Simulation summary

rock-salt MgO with 1 Sc on Mg sites and 1 N on O sites in a 16-formula-unit supercell, stress-free I4mm structure, most stable ordering found, pseudocubic frame with a ≤ b ≤ c
functional: PBEsol on r2SCAN+rVV10 geometries
remark: not checked against measurements
mean Born dynamical charge of oxygen in the a direction: -2.06 e
mean O BEC along b: -2.06 e
avg. O Born effective charge (BEC, cc component): -2.03 e
mean Born dynamical charge of nitrogen in the a direction: -2.04 e
mean N BEC along b: -2.04 e
avg. N Born effective charge (BEC, cc component): -3.02 e

(In, Nb) co-doped BaZrO3 perovskite (1 In and 1 Nb on Zr sites per 8 f.u.), stress-free P-1 structure, most stable ordering found, pseudocubic frame with a ≤ b ≤ c
functional: PBEsol on r2SCAN+rVV10 geometries
remark: not checked against measurements; its symmetry isn't settled
mean Born dynamical charge of oxygen in the a direction: -2.90 e
mean O BEC along b: -2.91 e
avg. O Born effective charge (BEC, cc component): -2.90 e

rock-salt SrO supercell with 1 of its 16 Sr atoms replaced by Be, fully relaxed, R3m, pseudocubic setting, a ≤ b ≤ c
functional: PBEsol on r2SCAN+rVV10 geometries
remark: not checked against measurements
mean Born dynamical charge of oxygen in the a direction: -2.38 e
mean O BEC along b: -2.38 e
avg. O Born effective charge (BEC, cc component): -2.38 e